Q: What does DFT-LDA give for the polar Pca2₁ phase of Hf0.5Zr0.5O2 with 3.12 cat.% C (no applied stress, one quasirandom Zr16Hf15CO64 supercell, single-domain homogeneous reversal by way of the T phase (P4_2/nmc)) (remark: not checked against measurements; the tetragonal structure is distorted)?
A: The ΔEsw (switching barrier) is 85.3 meV per formula unit, the reaction energy of polarization switching, E_final − E_initial, without dopant rearrangement is -0.3 meV per formula unit and the Psp (half the switching charge along c) is 53.9 μC/cm².

Task: estimate the DFT-LDA result for vacancy-compensated Ga-doped Pca2₁ Hf0.5Zr0.5O2, Ga on 6.25% of cation sites and vacancies on 1.56% of O sites ((111) film, +1% biaxial strain, Hf15Zr15Ga2O63 SQS cell, homogeneous polarization switching with polar and spacer layers interchanged) (remark: not checked against measurements).
Answer: ΔEsw (switching barrier) 43.5 meV per formula unit, reaction energy of polarization switching, E_final − E_initial, without dopant rearrangement 26.9 meV per formula unit and Psp (half the switching charge along c) 46.4 μC/cm²

Task: estimate the DFT (PBEsol) result for vacancy-compensated Sb-doped Pca2₁ ZrO2, Sb on 12.5% of cation sites and vacancies on 3.12% of O sites (stress-free, single Zr28Sb4O62 special quasirandom structure, lowest-barrier path found without constraints for polarization reversal in 32 formula units) (remark: not checked against measurements; its saddle is one of uniform reversal).
Answer: ΔEsw (switching barrier) 25.1 meV per formula unit

Q: What does HSE06 on r²SCAN+rVV10 geometries give for La-doped wurtzite Al0.83Sc0.17N with La on 2.08% of cation sites (zero stress, one Al39Sc8LaN48 SQS supercell, coherent switching path through the planar layered-hexagonal structure) (remark: not checked against measurements)?
A: The ΔEsw (switching barrier) is 168.0 meV per formula unit.

Task: estimate the DFT (PBEsol) result for vacancy-compensated Ca-doped Pca2₁ Hf0.5Zr0.5O2, Ca on 3.12% of cation sites and vacancies on 1.56% of O sites ((111) film with εxx = εyy = 0% in the film plane, one Zr16Hf15CaO63 SQS supercell, all polar units switched together via the tetragonal phase) (remark: not checked against measurements).
Answer: ΔEsw (switching barrier) 47.2 meV per formula unit, reaction energy of polarization switching, E_final − E_initial, without dopant rearrangement 15.8 meV per formula unit and Psp (half the switching charge along c) 49.6 μC/cm²

Q: What does DFT (PBEsol) give for orthorhombic Pca2₁ HfO2 (biaxial strain +3% in the (011) film plane, domain-wall-free polarization switching through the t-phase) (remark: not checked against measurements; the tetragonal structure is distorted)?
A: The ΔEsw (switching barrier) is 56.5 meV per formula unit and the Psp (half the switching charge along c) is 44.7 μC/cm².

Task: estimate the DFT (PBEsol) result for the polar Pca2₁ phase of ZrO2 with 6.25 cat.% Ge ((111) film biaxially strained by -1%, one Zr30Ge2O64 SQS, P reversal in 32 f.u., lowest path found, path unconstrained) (remark: not checked against measurements; the path passes a structure below both polar states).
Answer: ΔEsw (switching barrier) 2.5 meV per formula unit

Q: What does r²SCAN+rVV10 give for vacancy-compensated Al-doped Pca2₁ Hf0.5Zr0.5O2, Al on 6.25% of cation sites and vacancies on 1.56% of O sites ((001) film with εxx = εyy = -3% in the film plane, one Hf15Zr15Al2O63 SQS supercell, all polar units switched together via the tetragonal phase) (remark: not checked against measurements)?
A: The ΔEsw (switching barrier) is 74.5 meV per formula unit, the reaction energy of polarization switching, E_final − E_initial, without dopant rearrangement is 42.5 meV per formula unit and the Psp (half the switching charge along c) is 54.4 μC/cm².

Task: estimate the r²SCAN+rVV10 result for vacancy-compensated Al-doped Pca2₁ ZrO2, Al on 6.25% of cation sites and vacancies on 1.56% of O sites ((001) film with εxx = εyy = -1% in the film plane, one Zr30Al2O63 SQS supercell, all polar units switched together via the tetragonal phase) (remark: not checked against measurements).
Answer: ΔEsw (switching barrier) 46.2 meV per formula unit, reaction energy of polarization switching, E_final − E_initial, without dopant rearrangement 42.1 meV per formula unit and Psp (half the switching charge along c) 45.6 μC/cm²

Task: estimate the DFT-LDA result for vacancy-compensated Ba-doped Pca2₁ HfO2, Ba on 3.12% of cation sites and vacancies on 1.56% of O sites ((001) film, 0% biaxial strain, Hf31BaO63 SQS cell, homogeneous polarization switching with polar and spacer layers interchanged) (remark: not checked against measurements).
Answer: ΔEsw (switching barrier) 65.9 meV per formula unit, reaction energy of polarization switching, E_final − E_initial, without dopant rearrangement 31.4 meV per formula unit and Psp (half the switching charge along c) 52.2 μC/cm²

Task: estimate the DFT (PBEsol) result for the polar Pca2₁ phase of Hf0.5Zr0.5O2 with 6.25 cat.% Ti ((001) film, -3% biaxial strain, Hf15Zr15Ti2O64 SQS cell, homogeneous polarization switching with polar and spacer layers interchanged) (remark: not checked against measurements).
Answer: ΔEsw (switching barrier) 66.7 meV per formula unit, reaction energy of polarization switching, E_final − E_initial, without dopant rearrangement 0.1 meV per formula unit and Psp (half the switching charge along c) 65.4 μC/cm²

Task: estimate the DFT (PBEsol) result for the polar Pca2₁ phase of Hf0.5Zr0.5O2 with 6.25 cat.% C (stress-free, single Hf15Zr15C2O64 special quasirandom structure, lowest-barrier path found without constraints for polarization reversal in 32 formula units) (remark: not checked against measurements).
Answer: ΔEsw (switching barrier) 39.0 meV per formula unit